Compound	Space group	Functional	DOS within ~0.2 eV of EF [states/eV per atom]	Directionally averaged bare plasma frequency [eV]	Directionally averaged resistivity–mean free path product [10⁻¹⁶ Ω m²]
CuAl	P2/m	PBEsol	0.325	6.979	9.729